compound  space group  system  method  remark  calculated band gap [eV]
Mn2SiSe4  Cmmm  -  HSE06  doubtful  0.82
cubic Ba<sub>2</sub>GaNbO<sub>6</sub>  #225  +3% biaxial strain in the (111) plane, other dimensions held  HISS  -  5.28